amorphous oxide of Ga and Zn in the atomic ratio 1:1, Ga atom (bonded to 4 O at 1.80 to 1.86 Å), defect-free, quenched sample 5 by r2SCAN with semicore states (remark: such values missed their lab check; a learned potential made the glass) → nuclear quadrupole coupling constant C_Q of ⁷¹Ga -10.3 MHz
a 6-atom In cluster on bare RuO2(110), lowest form found, unreacted with the surface by DFT (PBEsol) (remark: the same calculation in r2SCAN+rVV10 missed its lab check; a larger cell may hold a lower, longer shape; the slab's magnetism may be an artefact) → Eb/n relative to isolated adatoms (positive = attractive) -0.09 eV, detachment energy of one atom to an isolated adatom -0.41 eV, Eb = (E_slab + n E_atom − E_cluster/slab)/n 2.99 eV, energy required to break up into separate 4- and 2-atom clusters on the surface -0.52 eV, energy required to break up into separate 3- and 3-atom clusters on the surface -0.42 eV
F⁻ attack on a Ga(OH)F(H2O)-NHGa(OH)2(H2O) cluster representing GaN with Ga–N bond rupture in aqueous medium, 3 further explicit waters, etchant at 1 mol/L, a path on which the metal first binds the new group by LC-ωPBE-D3(BJ)/SMD//B3LYP-D4 (remark: this method missed its lab check; the metal has fewer neighbors than in many solids, so may react far more easily than its film; the metal may hold too few waters; ωB97M-V's barriers on metals are below measured ones; forms with a further bridge, which can be much lower, were left out) → overall free-energy barrier ΔG‡ (25 °C, largest climb from the reactants or any earlier minimum) 56.4 kJ/mol, log10 k (Eyring, per bond, k in s⁻¹, 25 °C, 1 M etchant) 2.9
m-HfO2, Sn–C complex (Sn_Hf–C_O), on the O site with 3 Hf neighbours at a mean 2.08 Å, net spin 2 μB at charge 0 and 1 μB at charge -1, in a metastable form at charge -1 by r2SCAN meta-GGA (remark: one charge is never the lowest (negative U); the spin is unsure; the host also self-traps holes; such barriers missed their lab check, and real ones can be far lower) → hole capture barrier Eb (classical, CCD, initial charge state q = -1) 0.63 eV, Eb (Marcus), hole capture, q = -1 0.50 eV
amorphous In-Ga-Zn oxide (In:Ga:Zn = 5:1:3), O atom (bonded to 2 In and 2 Zn; to 1 In and 2 Zn without the defect; 3.80 Å from the defect) at an O vacancy holding one H (charge -1; as H on metal; the missing O was bonded to 4 In; nearest metals In at 1.7 Å, In at 1.8 Å, In at 2.2 Å, In at 2.4 Å and Zn at 3.2 Å) by r2SCAN meta-GGA (remark: such values missed their lab check; a learned potential made the glass; it may ionize in a larger cell; metals trap two of the electrons, and in HSE06 such forms are almost never as stable as charge +1) → C_Q (e²qQ/h) of ¹⁷O -1.33 MHz, quadrupolar asymmetry parameter ηQ 0.84
sublimation In2(C12H27O4Si)2(Me)4(s) → In2(C12H27O4Si)2(Me)4(g) (C12H27O4Si has SMILES CC(C)(C)O[Si]([O-])(OC(C)(C)C)OC(C)(C)C), molecular crystal, space group Pnn2, 2 formula units per primitive cell, hypothetical packing copied from the Al analogue by r2SCAN-D4//rev-vdW-DF2 (remark: the same calculation in rev-vdW-DF2 missed its lab check on differences between like compounds; the real compound may be bridged, and far less volatile) → magnitude of the static lattice energy (vibrations neglected) 137.3 kJ/mol, Δ_subH at 298 K (approximated by static Δ_subE − 2RT) 132.4 kJ/mol, DFT-D4 dispersion term in the electronic sublimation energy 109.2 kJ/mol
Hf2Si (#140), antisite mixing between the sublattices, long-range order parameter 0.74, where 1 is ordered and 0 random by LDA on PBEsol geometries → g(EF), electronic density of states per atom at the Fermi level 0.63 states/(eV atom), excess energy per atom over the defect-free crystal 0.278 eV/atom
the reaction SiIOH* → SiOH* + I* on Mo/Si-terminated tetragonal MoSi2(110) by RPBE//rev-vdW-DF2 (remark: the saddle has no imaginary mode on a rigid slab) → ETS − EIS, with the adsorbed reactant as initial state 0.00 eV
amorphous Ga-Zn oxide (Ga:Zn = 5:1), Ga atom (neighbours O at 1.94, 1.95, 2.06 and 2.12 Å; H at 1.53 Å; nearest metal Ga at 3.06 Å; 1.53 Å from the defect) at an O vacancy holding two H (charge 0; as two H on metals; the missing O was bonded to 3 Ga; nearest metals Ga at 1.9 Å, Ga at 2.1 Å, Ga at 2.6 Å, Ga at 3.0 Å and Ga at 3.4 Å) by r2SCAN meta-GGA (remark: such values missed their lab check; a learned potential made the glass) → nuclear quadrupole coupling constant C_Q of ⁷¹Ga -26.5 MHz, quadrupolar asymmetry parameter ηQ 0.80
rutile TiO2, Ru at the Ti position (Ru_Ti), charge 0, spin 1, about D2h symmetry by r2SCAN on HSE06 geometries → total net spin on oxygen atoms 0.53 electrons, total net spin on ruthenium atoms 1.43 electrons, total net spin on titanium atoms 0.04 electrons
Si3N4 on Si(001), Si atom (bonded to 4 Si at 2.35 to 2.38 Å; 3.8 Å from the defect's centre; 9.3 Å into the Si from the interface) at a Si vacancy (charge 0; 9.3 Å into the Si from the interface) in a stack by r2SCAN ΔSCF on HSE06 geometries (remark: atoms' shifts narrowly missed their lab check; one small model of the interface; the frozen core made Si's shifts 12% too large in test molecules) → ΔEB(Si 2p) referenced to the mean EB inside the Si without the defect -0.13 eV
w-AlN, O–Mg complex (O_N–Mg_Al), charge +1, spin 1/2, about Cs symmetry by DD-PBE0 on HSE06 geometries → total net spin on aluminum atoms -0.01 electrons, total net spin on magnesium atoms 0.03 electrons, total net spin on nitrogen atoms 0.98 electrons, total net spin on oxygen atoms 0.00 electrons
clean (0001) surface of the β polymorph of Si3N4, band of the N-C stretch of CH2 bonded to C and N (mixed with the C-C stretch of CH3 bonded to C; the 3rd highest in wavenumber of 4 such; 2 modes per cell) at the reacting site after the step Hf(NEtMe)4 → Hf(NEtMe)3* + NEtMe*, 1.5 nm² cell by rev-vdW-DF2 (remark: such values missed their lab check in r2SCAN+rVV10; the product may have lower forms) → intensity-weighted centroid of the harmonic frequencies 854 cm-1
amorphous SiO2 of low density, reaction Si-O + H2 → Si-H + H-O of one molecule with one Si-O bond, at one 1.62 Å bond picked as typical, with the attacked Si bonded to 4 O, and the leaving O to 2 Si at an angle of 129° to the bond by r2SCAN+rVV10 (remark: this method missed its lab check on reaction energies; the glass is a bond-switching model) → product-state energy with the free molecule plus empty glass as the zero of energy (negative = more stable) 1.62 eV
(0001)-oriented α-Al2O3 with a hydroxylated surface (15.3 bridging OH sites/nm²), band of the bend of OH bonded to two Al (the highest in wavenumber of 3 such; one mode per cell) at the reacting site after the step O-SiMe3* + TiCl4 → O-TiCl3* + SiMe3Cl (earlier: SiMe3(NMe2) binds at O-H and loses NMe2 as HNMe2), 1.4 nm² cell by rev-vdW-DF2 (remark: not checked against measurements; the product may have lower forms) → integrated IR absorption intensity per cell, polarised along the surface normal 13 km/mol
bixbyite In2O3, F in an interstitial position (F_i), charge 0, C1 symmetry, local vibrational mode: the highest of 2, mostly of atoms other than the defect's F by HSE06 at r2SCAN's lattice (remark: its lab check passed, but had no case like this) → mode frequency (harmonic) 670 cm-1